When gallium-site boron next to gallium-site lithium in GaN (charge -1, C1 symmetry) is calculated with HSE06 at r²SCAN's lattice, the interatomic distance d_B–N from the defect B, averaged over 4 adjacent N atoms is 1.641 Å and the interatomic distance d_Li–N from the defect Li, averaged over 3 adjacent N atoms is 1.964 Å.